Calculated properties

We ran transition-state theory on r2SCAN+rVV10 on the reaction WF5* + H2 → WHF4* + HF on methyl-terminated amorphous SiO2 (model SiOCH, 2.8 Si-CH3 nm⁻² and 1.4 OH nm⁻²) with WF6 chemisorbed via O-H* + WF6 → O-WF5* + HF (1.45 nm² supercell, gas pressure 10 Pa) (remark: not checked against measurements; one patch of a glass that a learned potential made; the slab may have a lower form) and found that its log10 of the net rate per site in s⁻¹, ignoring competing reactions (150 °C) is -18.4, its log10 of the net rate per site in s⁻¹, ignoring competing reactions (250 °C) is -14.5, its log10 of the net rate per site in s⁻¹, ignoring competing reactions (350 °C) is -11.8 and its log10 of the net rate per site in s⁻¹, ignoring competing reactions (450 °C) is -9.9.
We ran rev-vdW-DF2 on an ordered monolayer of the thiol C18H38S (R-SH → RS* + ½ H2, R = octadecyl) on bare Ag(111) (3.97 molecules per nm², 2 per cell) (remark: not checked against measurements; without the metal adatoms that real thiolates bind) and found that its reaction energy per molecule (from the uncoated surface and the gas, negative if favourable) is -2.15 eV and its reaction energy per area (from the uncoated surface and the gas, negative if favourable) is -8.5 eV/nm².